* tetragonal barium zirconium oxide BaZrO3 (I4/mcm, tetragonal), sodium atom occupying a zirconium lattice site, substituted fraction x = 1/8: SCAN+rVV10 total spin moment per cell 2.981 μ_B, largest atomic spin magnetic moment 0.347 μ_B
* rhombohedral strontium lanthanum ruthenium oxide SrLa2RuO6 (R-3, rhombohedral), fluorine atom occupying an oxygen lattice site, substituted fraction x = 1/24: r²SCAN+rVV10 total spin moment per cell 7 μ_B, largest atomic spin magnetic moment 1.333 μ_B
* monoclinic Rb2Ba3Cu2Sb2S10 (C2/m, monoclinic), neutral hydrogen interstitial, periodic cell with 38 atoms: vdW-DF-cx (remark: doubtful: the run may have ended in a false, metastable or unconverged electronic or spin state) total spin moment per cell 0.002 μ_B, largest atomic spin magnetic moment 0.000 μ_B
* zero-dimensional perovskite Cs4PbBr6 (R-3c), Ga substituting for Pb, 1 in 4: r2SCAN total spin moment per cell 1 μ_B, largest atomic spin magnetic moment 0.388 μ_B
* SiSSe (Cmmm), Sb substituting for Si, 1 in 8: optPBE-vdW (remark: doubtful) total spin moment per cell 0.168 μ_B, largest atomic spin magnetic moment 0.030 μ_B
* Ga5PAs3Sb (R3m), Si substituting for As (site 1 of 3), 1 in 12: r²SCAN+rVV10 (remark: doubtful: the moment doesn't fit the electron count, so bands are partly filled on this k-mesh) total spin moment per cell 0.555 μ_B, largest atomic spin magnetic moment 0.051 μ_B
* hexagonal YSeF (P63/mmc, hexagonal), arsenic atom occupying a selenium lattice site, substituted fraction x = 1/8: DSH (remark: doubtful) total spin moment per cell 1 μ_B, largest atomic spin magnetic moment 0.348 μ_B
* trigonal indium aluminum arsenide InAl3As4 (P3m1, trigonal), neutral arsenic-site vacancy (site 2 of 4), periodic cell with 32 atoms: PBEsol (remark: doubtful: the moment doesn't fit the electron count, so bands are partly filled on this k-mesh) total spin moment per cell 0.779 μ_B, largest atomic spin magnetic moment 0.039 μ_B
* tetragonal barium copper oxide BaCu2O2 (I41/amd, tetragonal), nickel atom occupying a copper lattice site, substituted fraction x = 1/12: PBEsol (remark: doubtful: it relaxed to a cell whose proportions differ from the given one's by over 8%) total spin moment per cell 1 μ_B, largest atomic spin magnetic moment 0.705 μ_B
* MgSiO3 ilmenite, iron atom occupying a silicon lattice site, 12.5% Fe doping: r²SCAN+rVV10 (remark: doubtful: the run may have ended in a false, metastable or unconverged electronic or spin state) total spin moment per cell 4 μ_B, largest atomic spin magnetic moment 3.357 μ_B
* trigonal sodium strontium lanthanum fluoride NaSrLaF6 (P3, trigonal), oxygen atom occupying a fluorine lattice site (next to 8 F, 1 La, 1 Na and 2 Sr), 8.33% O doping: BEEF-vdW total spin moment per cell 1 μ_B, largest atomic spin magnetic moment 0.723 μ_B
* rhombohedral calcium lanthanum niobium oxide Ca2LaNbO6 (R3, rhombohedral), hafnium atom occupying a niobium lattice site, substituted fraction x = 1/4: HSE06 total spin moment per cell 1 μ_B, largest atomic spin magnetic moment 0.258 μ_B
* tetragonal barium chromium sulfide BaCrS2 (P4/nmm, tetragonal), aluminum atom occupying a chromium lattice site, substituted fraction x = 1/8: SCAN+rVV10 (remark: doubtful: the moment doesn't fit the electron count, so bands are partly filled on this k-mesh) total spin moment per cell 3.42 μ_B, largest atomic spin magnetic moment 3.717 μ_B
* rhombohedral magnesium mercury zinc sulfide MgHgZn2S4 (R3m, rhombohedral), iodine atom occupying a sulfur lattice site (next to 1 Hg and 3 Mg), substituted fraction x = 1/16: BEEF-vdW (remark: doubtful) total spin moment per cell 0.309 μ_B, largest atomic spin magnetic moment 0.026 μ_B
* scheelite-type YVO4 (I41/a, tetragonal), neutral yttrium-site vacancy, periodic cell with 24 atoms: LMBJ total spin moment per cell 3 μ_B, largest atomic spin magnetic moment 0.651 μ_B
* tetragonal Mg-Pd-Zn compound Mg2PdZn5 (I4/mmm, tetragonal), manganese atom occupying a magnesium lattice site, substituted fraction x = 1/8: HSE06 (remark: doubtful) total spin moment per cell 4.221 μ_B
* monoclinic calcium aluminum tantalum oxide Ca2AlTaO6 (P21/c, monoclinic), nitrogen atom occupying an oxygen lattice site (site 1 of 3), substituted fraction x = 1/24: PBEsol total spin moment per cell 1 μ_B, largest atomic spin magnetic moment 0.550 μ_B
* MgAuF5 (P-1), Fe substituting for Mg, 1 in 4: r²SCAN+rVV10 total spin moment per cell 4 μ_B, largest atomic spin magnetic moment 4.072 μ_B
* tetragonal Ba3SiO5 (I4/mcm, tetragonal), magnesium atom occupying a silicon lattice site, substituted fraction x = 1/4: rMS-RPBEl total spin moment per cell 2.002 μ_B, largest atomic spin magnetic moment 0.213 μ_B
* Ti4Pt3NiGe4 (Amm2), neutral Ge vacancy (next to 1 Ni, 3 Pt and 6 Ti), 24-atom cell: r²SCAN+rVV10 (remark: doubtful) total spin moment per cell 0.281 μ_B, largest atomic spin magnetic moment 0.077 μ_B
* corundum-type In2O3, palladium atom occupying an indium lattice site, substituted fraction x = 1/12: r²SCAN-L total spin moment per cell 0.960 μ_B, largest atomic spin magnetic moment 0.592 μ_B
* K2WO3S (P-1), P substituting for S, 1 in 4: WC total spin moment per cell 1 μ_B, largest atomic spin magnetic moment 0.652 μ_B
* rhombohedral sodium lanthanum tantalum oxide NaLa2TaO6 (R3, rhombohedral), neutral lanthanum-site vacancy (site 2 of 2), periodic cell with 30 atoms: LDA total spin moment per cell 0.922 μ_B, largest atomic spin magnetic moment 0.250 μ_B
* orthorhombic Co-Ni-In compound Co3Ni3In2 (Amm2, orthorhombic), neutral indium-on-nickel antisite (site 1 of 2), periodic cell with 32 atoms: r2SCAN (remark: doubtful) total spin moment per cell 23.18 μ_B
* CN (Pnnm), Se substituting for N, 1 in 32: PBEsol total spin moment per cell 1 μ_B, largest atomic spin magnetic moment 0.291 μ_B
* trigonal barium magnesium iron oxide Ba3MgFe2O9 (P-3m1, trigonal), neutral oxygen-site vacancy (next to 2 Fe), periodic cell with 30 atoms: PBEsol total spin moment per cell 0.001 μ_B, largest atomic spin magnetic moment 2.660 μ_B
* wurtzite ZnTe (P63mc, hexagonal), hafnium atom occupying a zinc lattice site, substituted fraction x = 1/18: PBEsol (remark: doubtful: the moment doesn't fit the electron count, so bands are partly filled on this k-mesh) total spin moment per cell 1.5 μ_B, largest atomic spin magnetic moment 0.684 μ_B
* monoclinic YHOS (P21/m, monoclinic), zirconium atom occupying an yttrium lattice site, substituted fraction x = 1/8: PBEsol (remark: doubtful: the moment doesn't fit the electron count, so bands are partly filled on this k-mesh) total spin moment per cell 0.501 μ_B, largest atomic spin magnetic moment 0.181 μ_B
* trigonal InGa3TeS3 (P3m1, trigonal), zinc atom occupying a gallium lattice site (site 1 of 3), substituted fraction x = 1/12: rVV10 (remark: doubtful) total spin moment per cell 0.306 μ_B, largest atomic spin magnetic moment 0.028 μ_B
* tetragonal tin titanium oxide Sn2TiO4 (P42/mbc, tetragonal), arsenic atom occupying an oxygen lattice site (next to 1 Sn and 2 Ti), substituted fraction x = 1/16: optB88-vdW (remark: doubtful) total spin moment per cell 0.473 μ_B, largest atomic spin magnetic moment 0.090 μ_B
* monoclinic Zn2STe (Cm, monoclinic), neutral zinc-site vacancy (site 5 of 6), periodic cell with 36 atoms: HSE06 (remark: doubtful) total spin moment per cell 0.498 μ_B, largest atomic spin magnetic moment 0.052 μ_B
* triclinic PtBr2I2 (P-1, triclinic), neutral iodine-site vacancy (site 1 of 2), periodic cell with 30 atoms: HSE06+D3(BJ) total spin moment per cell 1 μ_B, largest atomic spin magnetic moment 0.344 μ_B